We ran a photodiode's simulation (drift-diffusion, with HSE06's gap and AMSET on r²SCAN's bands) on Mg3CdTe4 (space group P-43m) and found that its QE at 355 nm is 100 %.

When zinc-blende CdTe is calculated with a photodiode's simulation (drift-diffusion, with HSE06's gap and AMSET on r²SCAN's bands), the QE at 355 nm is 100 %.

When ScY₂N₃ (space group P3̄m1, #164) (wavelength: 355, thickness: 2000, diameter: 80, bias: 5, gap: HSE06, bands: semilocal, permittivity: 33) is calculated with a photodiode's simulation (drift-diffusion from r²SCAN and HSE06, with an input set by hand) (remark: with an input set by hand), the QE at 355 nm is 100 %.

When CdCa₃Te₄ (space group P4̄3m, #215) is calculated with a photodiode's simulation (drift-diffusion, with HSE06's gap and AMSET on r²SCAN's bands), the QE at 355 nm is 100 %.